AgCd2GaSeS3 (Cm); DFT-PBEsol; formation energy from the elements: -0.56 eV/atom
CuPt₇ (Fm3̄m); OFR2; formation energy from the elements: -0.07 eV/atom